{"formula": "CaO2", "sg": "Pna21", "case": "biaxially strained by -2% in the (001) plane", "xc": "DFT-HSE06", "calculated band gap [eV]": 5.85}
{"formula": "W2NbC2Si", "sg": "Cm", "xc": "DFT-PBEsol", "calculated band gap [eV]": 0.00}
{"formula": "SnZr2S2Se4", "sg": "C2", "case": "cell parameters taken from SnPt2S2Se4", "xc": "mTASK", "calculated band gap [eV]": 0.50}
{"formula": "alpha-AuO2F6", "case": "under an applied pressure of 3 GPa", "xc": "SCAN+rVV10", "calculated band gap [eV]": 0.75}
{"formula": "Mn2GaGe", "sg": "I4mm", "xc": "DFT-HSE06", "calculated band gap [eV]": 0.00}
{"formula": "TiAlSi", "sg": "P-62m", "xc": "SG4", "calculated band gap [eV]": 0.00}
{"formula": "Si2Te5", "sg": "C2/m", "xc": "DFT-PBEsol", "remark": "doubtful: it relaxed to a cell whose proportions differ from the given one's by over 8%", "calculated band gap [eV]": 0.00}
{"formula": "Y2ScN2", "sg": "Cm", "xc": "DFT-PBEsol", "calculated band gap [eV]": 0.00}
{"formula": "PbTi2O5", "sg": "Pmmn", "xc": "DSH", "calculated band gap [eV]": 4.78}
{"formula": "MgGa4As4Se", "sg": "R3m", "xc": "DFT-HSE06", "calculated band gap [eV]": 1.09}
{"formula": "MgIr2Sn2", "sg": "P-3m1", "case": "+1.5% biaxial strain in the (11-20) plane, other dimensions held", "xc": "LDA (VWN)", "calculated band gap [eV]": 0.00}
{"formula": "chalcopyrite CuTlSe2", "case": "cell parameters taken from CuInSe2", "xc": "PBEsol+U", "calculated band gap [eV]": 0.00}